According to PBE, ordered Nb₀.₅Ta₀.₅Al₃ (C2/m) has a distance from aluminum to the closest atom in its first coordination shell of 2.723 Å and a d_max from Al to its first coordination shell of 2.892 Å.
According to PBEsol, Al2 As5 Ga4 P1 (Cm) has a distance from aluminum to the closest atom in its first coordination shell of 2.380 Å and a d_max from Al to its first coordination shell of 2.454 Å.
According to r2SCAN, Al1 In5 P6 (Cm) has a distance from aluminum to the closest atom in its first coordination shell of 2.375 Å and a d_max from Al to its first coordination shell of 2.428 Å.
At the PBEsol level, ordered Ga₀.₅Al₀.₅P₀.₇₅As₀.₂₅ (Pm) shows a distance from aluminum to the closest atom in its first coordination shell of 2.367 Å and a d_max from Al to its first coordination shell of 2.434 Å.
According to PBEsol, Al1 B1 Ga2 P4 (Pm) has a distance from aluminum to the closest atom in its first coordination shell of 2.304 Å and a d_max from Al to its first coordination shell of 2.394 Å.
At the PBEsol level, Al1 Cu2 La1 O4 (C2/m) shows a distance from aluminum to the closest atom in its first coordination shell of 1.862 Å and a d_max from Al to its first coordination shell of 2.059 Å.
At the PBE level, Ag1 Al3 Li2 O6 (C2/m) shows a distance from aluminum to the closest atom in its first coordination shell of 1.889 Å and a d_max from Al to its first coordination shell of 2.008 Å.
At the PBE level, ordered In₀.₅GaAl₀.₅O₃ (Cm) shows a distance from aluminum to the closest atom in its first coordination shell of 1.839 Å and a d_max from Al to its first coordination shell of 1.849 Å.
At the r2SCAN level, Al2 Lu1 O6 Sc1 (P2₁/c) shows a distance from aluminum to the closest atom in its first coordination shell of 1.734 Å and a d_max from Al to its first coordination shell of 1.865 Å.
According to PBE, ordered Ga₀.₈Al₀.₂As (Cm) has a distance from aluminum to the closest atom in its first coordination shell of 2.484 Å and a d_max from Al to its first coordination shell of 2.484 Å.
According to PBE, Ga2AlN3 (Cc) has a distance from aluminum to the closest atom in its first coordination shell of 1.900 Å and a d_max from Al to its first coordination shell of 1.908 Å.
At the PBE level, Al6 Ga2 N1 P7 (Cm) shows a distance from aluminum to the closest atom in its first coordination shell of 1.953 Å.
At the PBEsol level, Al2 Ga1 In2 N8 Y3 (Cm) shows a distance from aluminum to the closest atom in its first coordination shell of 2.055 Å and a d_max from Al to its first coordination shell of 2.251 Å.
According to PBE, Al1 In1 O3 (Cm) has a distance from aluminum to the closest atom in its first coordination shell of 1.812 Å and a d_max from Al to its first coordination shell of 2.061 Å.
According to PBE, Al1 Co2 Cu1 O4 (C2/m) has a distance from aluminum to the closest atom in its first coordination shell of 1.870 Å and a d_max from Al to its first coordination shell of 1.870 Å.
According to PBEsol, ordered Al₀.₅Ga₁.₅NSb (Cm) has a distance from aluminum to the closest atom in its first coordination shell of 1.926 Å and a d_max from Al to its first coordination shell of 1.926 Å.